Calculated properties

the Si vacancy on Ni/Si-terminated fluorite NiSi2(110), ideal cut / r2SCAN + transition-state theory with r2SCAN vibrations (remark: this method missed its lab check on pure metals' adatoms; which defect holds an off-stoichiometry is unsure; this ideal face wouldn't be stable in equilibrium) / log10 of the surface mass-transport diffusivity δD (cm³/s) at 100 °C across [1̄10], stoichiometric crystal -42.3 / log10 of the surface mass-transport diffusivity δD (cm³/s) at 300 °C across [1̄10], stoichiometric crystal -30.0 / log10 of the surface mass-transport diffusivity δD (cm³/s) at 400 °C across [1̄10], stoichiometric crystal -26.6